DFT results

gas-phase ion-pair formation e⁻ + Ti(C5Me5)(OMe) → Ti(OMe)⁺ + C5Me5⁻ + e⁻ by r2SCAN-D4//ωB97X-D3(BJ) (remark: not checked against measurements) → thermodynamic threshold energy at 0 K 9.06 eV
LiNi2Si in Fm-3m, cell and coordinates from the r²SCAN meta-GGA by PBEsol + Boltzmann transport with a constant mean free path (remark: the same calculation in r2SCAN missed its lab check) → 295 K ordinary Hall coeff. (low field, − for electrons, + for holes) 0.109 ×10⁻¹⁰ m³/C
AlH2(EtCp) adsorbed on Al/Co-terminated CoAl(110) by RPBE//rev-vdW-DF2 (remark: the same calculation in rev-vdW-DF2 missed its lab check; some starts fell apart, so it may be short-lived) → surface binding energy of the adsorbate, E_b (negative if bound) -1.93 eV, formation energy referenced to solid Al and gas-phase CH4 and H2 6.72 eV
hydroxylated α-Al2O3(0001) slab bearing 15.3 bridging OH per square nanometer of surface, band of the bend of OH bonded to two Al (the 2nd highest in wavenumber of 3 such; 2 modes per cell) at the reacting site before the step O-H* + SiCl4 → O-SiCl3* + HCl, 1.4 nm² per periodic cell by PBEsol (remark: such values missed their lab check in r2SCAN+rVV10; less sure, as it couples to atoms that were held) → intensity-weighted average harmonic wavenumber 779 cm-1
hexagonal boron nitride, hydrogen–vacancy complex (H_{i}–V_{N}), at the measured lattice, charge +1, spin 1/2, about Cs symmetry, nucleus: B with 2 N at 1.39 to 1.40 Å, with the most spin, mean of 2 alike by DD-PBE0 on HSE06 geometries (remark: this charge is never the stable one) → ¹¹B isotropic HFCC 148 MHz, dipolar hyperfine coupling T of ¹¹B (A∥ = a_iso + 2T) 17.7 MHz, boron-11 quadrupole coupling constant (QCC) -4.20 MHz, site spin magnetisation (Voronoi-cell integration) 0.309 electrons
AlN (aluminum nitride) in F-43m, Al-site Y at the (111) ISF, net charge 0 e by r2SCAN (VASP) → Bader charge of Y at the site nearest the fault plane 2.0 e, distance from Y on the site closest to the fault plane to its nearest N neighbor 2.157 Å, off-site shift Δr(Y) at the site closest to the fault 0.04 Å, Bader charge of Y far from the fault 1.9 e, distance from Y to its nearest N neighbor in the bulk-like region far from the fault 2.157 Å, distance of the Y atom from its ideal site in the bulk-like region far from the fault 0.00 Å
bare β-Si3N4(0001), Si atom (in ClH2Si; bonded to 2 H and Cl, and to N of the surface) of reacted SiH2Cl2 (split into ClH2Si (on N and Si) and Cl (on Si)), coverage 0.67 per nm² by HSE06 ΔSCF on r2SCAN+rVV10 geometries (remark: not checked against measurements; the surface is metastable, as it has a lower form; other products may be lower) → chemical shift of the silicon 2p3/2 binding energy relative to Si with 2 H and 2 Cl neighbours in SiH2Cl2 vapour -1.05 eV
clean Cu(110) surface, HfCl4 adsorbed, in-plane cell area 1.08 nm² by rev-vdW-DF2//r2SCAN+rVV10 (remark: this method missed its lab check on desorption) → E_ads of the molecule (negative = bound) -1.79 eV
Fe substituting for Al at the 180° domain wall on (21-30) in wurtzite AlN, IDB* inversion domain boundary, kinks every 2½ unit cells, wall step by motion of these kinks, defect charge 0, 1 defect per 82 Å² of wall by r2SCAN+rVV10 → shortest Fe bond length at the most stable site at the domain wall 1.94 Å, q_Bader(Fe) at the most stable domain-wall site 1.52 e, magnetic moment of Fe (at its best place at the wall) 3.87 μB, shortest iron bond in the energetically preferred domain 1.95 Å, q_Bader(Fe) in the preferred domain 1.53 e, magnetic moment of Fe (in its preferred domain) 3.88 μB
HfO2:Ca (Pca2₁, 3.12% cation-site substitution, 1.56% of O sites vacant for charge balance), (111) film, equibiaxial strain +3%, one SQS realization, cell contents Hf31CaO63 by r2SCAN+rVV10 → mean net Bader charge of Ca 1.58 e, mean net Bader charge of Hf 2.73 e, mean net Bader charge of O -1.37 e
wurtzite AlN with Lu on 8.33% of the cation sites, (0001) film at +1% biaxial strain, one quasi-random Al44Lu4N48 cell, uniform polarization reversal through the layered hexagonal structure by LDA (remark: the same calculation in r2SCAN+rVV10 missed its lab check; real films switch at far lower fields) → intrinsic coercive field from the maximum slope of the switching path, forward 29.2 MV/cm, intrinsic coercive field for backward switching, from the steepest slope of the energy path 29.2 MV/cm
zinc blende indium(III) phosphide in F-43m, hydrogen–oxygen complex (H_{i}–O_{P}), lowest-energy configuration for each charge state by HSE06 → variation in defect formation energy with Fermi level at the top of the valence band, charge state +2, isotropic volume change of -1.5% 80 meV, variation in defect formation energy with Fermi level at the top of the valence band, charge state +2, isotropic volume change of +1.5% -86 meV, change in defect formation energy at -2% biaxial strain in the (001) plane, most favorable orientation, charge state +2, Fermi level at the VBM 153 meV, change in defect formation energy at +2% biaxial strain in the (001) plane, most favorable orientation, charge state +2, Fermi level at the VBM 91 meV, ΔE_form (-1% strain, uniaxial stress ∥ [110], q = +2, E_F at VBM, most stable orientation) 85 meV, ΔE_form (+1% strain, uniaxial stress ∥ [110], q = +2, E_F at VBM, most stable orientation) 23 meV
initially bare Al(100), after adsorbing 0.8 F per nm², removal of one surface atom as Al(g), 1.27 nm² cell by r2SCAN+rVV10 (remark: not checked against measurements; an upper bound) → removal energy of the most easily removed site found, with surface species providing any ligands 4.14 eV
amorphous 1:4:1 indium-gallium-zinc oxide, O atom (bonded to 1 In, 2 Ga and 1 Zn; 3.49 Å from the defect) at interstitial H (charge +1; as a hydroxyl; nearest metals Ga at 2.5 Å, In at 2.7 Å, Ga at 2.8 Å, In at 3.1 Å and Ga at 3.2 Å) by LAK on r2SCAN geometries (remark: such values missed their lab check; a learned potential made the glass) → nuclear quadrupole coupling constant C_Q of ¹⁷O -3.20 MHz
O vacancy filled by one H in amorphous In-Ga-Zn oxide, In:Ga:Zn atomic ratio 1:3:2, q = +1, H–Ga = 1.57 Å, H–Zn = 2.08 Å, nearest O at 2.53 Å from H by r2SCAN (remark: a learned potential made the glass; this method's wavenumbers just missed their lab check) → largest harmonic wavenumber of the hydrogen vibrations 1829 cm-1, Bader atomic charge of H -0.40 e
gas-phase reaction AlMe2(StBu) → AlMe2(SH) + Me2C=CH2 by r2SCAN-D4//PBE0-D3(BJ) (remark: not checked against measurements) → Δ‡H at 298 K (one step) 196.9 kJ mol⁻¹